Computed values

## In2Ga3PAs4 (space group R3m), at 4 GPa
revTPSS results
computed energy gap: 0.43 eV

## GaInAs2 (space group P3m1)
revPBE results
average volume per atom: 27.3 A^3/atom

## hcp elemental manganese, at 6 GPa
DFT-LDA results
density of electronic states g(E) within roughly 0.2 eV on either side of the Fermi level: 1.281 states/eV per atom

## Eu2Zr2Si3Sb5 (space group P-4m2)
PBE+U results
computed gap between occupied and unoccupied bands at the sampled k-points (may overestimate the band gap, reported as 0 below 0.1 eV): 0.00 eV

## spinel cadmium thiochromite (space group Fd-3m), spins ferromagnetic
vdW-DF-cx results
magnetic moment per atom: 0.86 μB per atom
measured: CdCr2S4 (spinel, Fd-3m): saturation moment per atom = 0.793 μB (single crystal, 4.2 K, vapor transport grown)

## HfPtS4 (space group P2/m), +0.8% uniaxial strain along [001]
rev-vdW-DF2 results
average electron effective mass: 0.42 m₀

## Hf2Ni2Sn (space group P4/mbm), +2.25% uniaxial strain along [100], other dimensions held
MS2 results
density of electronic states g(E) within roughly 0.2 eV on either side of the Fermi level: 0.433 states/eV per atom

## CdFeO2 (space group P4/mmm)
DFT (PBEsol) results
density of electronic states g(E) within roughly 0.2 eV on either side of the Fermi level: 0.533 states/eV per atom
Fermi-surface average of vF: 3.517 10⁵ m/s
spin polarization near the Fermi level: -63.09 %
largest single-site spin moment (m_max): 2.819 μB

## HfZrS4 (space group P21/m)
DFT (PBE) results
remark: doubtful
mean electronic dielectric constant ε∞: 10.29
directionally averaged long-wavelength refractive index: 3.208

## Cd2SSe (space group P4/mmm), at 4 GPa
r2SCAN meta-GGA results
computed energy gap: 0.00 eV

## GeSi4C (space group P3m1), -2% biaxial strain in the (0001) plane
DFT (PBEsol) results
perpendicular strain ε⊥ along the (0001) normal: 1.002 %

## ZrTaN2 (space group P-6)
DFT (PBEsol) results
average volume per atom: 11.9 A^3/atom

## Ce2NiSi3 (space group P-6m2)
PET-OMat-S (machine-learned potential) results
average volume per atom: 19.2 A^3/atom

## CeB6 (cerium hexaboride) (space group Pm-3m), +1% uniaxial strain along [111], other dimensions held
DFT-LDA results
largest single-site spin moment (m_max): 0.602 μB
measured: unstrained CeB6 (CaB6 type, Pm-3m): ordered moment = 0.7 μB (for Ce, 1.3 K)

## InGaAlP3 (space group P3m1)
HSEsol results
computed lowest direct bandgap: 1.950 eV

## Y2TaNbO8 (space group P2)
r2SCAN meta-GGA results
computed energy gap: 4.03 eV

## Sc2AlN3 (space group P-3m1)
GW (G0W0@PBE) results
computed lowest direct bandgap: 2.935 eV

## Al (space group I-43d)
DFT (PBEsol) results
density of electronic states g(E) within roughly 0.2 eV on either side of the Fermi level: 0.415 states/eV per atom

## BC8 carbon, -1.2% biaxial strain in the (110) plane
r2SCAN meta-GGA results
volumetric mass density: 3.650 g cm⁻³
nearest-neighbor distance averaged over all atoms: 1.445 Å
shortest bond length from C to its first coordination sphere: 1.441 Å
longest C–neighbour distance in the first coordination sphere: 1.635 Å
perpendicular strain ε⊥ along the (110) normal: 0.112 %
measured: unstrained C (phase not stated): density = 3.5 g/cm³ (293 K, higher of two allotrope values)

## NiBr2 (nickelous bromide), atomically thin sheet
PW91+U results
largest single-site spin moment (m_max): 1.665 μB

## ScAl2B5P8 (space group Cm)
r2SCAN meta-GGA results
average electron effective mass: 0.35 m₀

## VNiI2F (space group C2/m)
r2SCAN meta-GGA results
remark: doubtful: it includes the strain energy of another functional's geometry
E_f: -0.96 eV atom⁻¹

## B-V2O5 (space group C2/c)
DFT-LDA results
computed energy gap: 1.23 eV
measured: V2O5 (orthorhombic, Pmmn): optical gap = 2.2 eV (single crystal, optical absorption edge)

## BaCr2P2O10 (space group Fddd)
r2SCAN meta-GGA results
largest single-site spin moment (m_max): 2.420 μB

## Pb2ZrHfO6 (space group Pmm2)
MACE-MPA-0+D3(BJ) (machine-learned potential) results
average volume per atom: 14.6 A^3/atom

## Al4Se3S (space group P3m1), -1% biaxial strain in the (0001) plane
PBE+D3(BJ) results
minimum optical phonon frequency ω_min at the Γ point (imaginary modes negative): 23.25 cm-1

## InGaSe2 (space group P63mc)
GW (G0W0@PBE) results
computed lowest direct bandgap: 1.117 eV

## HfMoSe4, sheet
DFT-LDA results
density of electronic states g(E) within roughly 0.2 eV on either side of the Fermi level: 0.536 states/eV per atom

## HgNSe3 (space group C2/m)
PBE+D3(BJ) results
average volume per atom: 21.5 A^3/atom

## Na2ClBr (space group R-3m), -1% biaxial strain in the (10-10) plane
PBE+D3(BJ) results
computed energy gap: 4.48 eV

## SnZnSe2, atomically thin sheet
r2SCAN meta-GGA results
computed energy gap: 1.59 eV

## MoIr2Si6 (space group P-3m1), at 5 GPa
MACE-MPA-0 (machine-learned potential) results
average volume per atom: 15.1 A^3/atom